{"compound": "amorphous SiO₂ with 4.1×10¹⁴ OH/cm²", "system": "(2,4-dimethylpentadienyl)(ethylcyclopentadienyl)ruthenium adsorbed on a full inhibitor layer of acetic acid (bound by AcOH + OH* → C2H3O2* + H2O; 3.4 per nm²), 1.45 nm² supercell, gas pressure 10 Pa", "method": "transition-state theory on ωB97M-V//r²SCAN+rVV10", "remark": "not checked against measurements; crowded by its periodic images; one patch of a glass that a learned potential made; the slab has a lower form; with estimated vibrations", "lg θeq for molecular adsorption at 250 °C, with no reactions considered": -7.5}